Within rev-vdW-DF2//r2SCAN+rVV10, initially bare monoclinic HfO2(-111), after adsorbing 5.3 HBr per nm² (1.31 nm² cell) (remark: a rebuilt layer, which a real surface needn't reach) is found to have a change in vacuum level on surface modification, aligned to the potential in the slab interior of 0.80 eV. Within rev-vdW-DF2//r2SCAN+rVV10, F-terminated bixbyite Y2O3(111) (fluorinated, 3.1 bridging F nm⁻²) with an additional 3.1 HF nm⁻² adsorbed (1.94 nm² surface cell) (remark: a rebuilt layer, which a real surface needn't reach) is found to have a change in vacuum level on surface modification, aligned to the potential in the slab interior of -1.07 eV.